First-principles data

- Mg2ZnO3, (001) film, about 9 Å thick ({110} on the underlying cubic axes), with Cd for the outermost Mg: DFT-PBE electron affinity 4.28 eV
- triclinic Bi2Sb2Se3Te3 (P1, triclinic), neutral tellurium-on-selenium antisite defect (Te_Se) (next to 1 Bi and 2 Sb), 30-atom cell, chemical potentials of the pure elements: SevenNet-0+D3(BJ) (machine-learned potential) defect formation energy 0.20 eV